First-principles data

At the HSE06 level, tetragonal Ga2SbBi [#115] shows a calculated electronic band gap of 0.00 eV.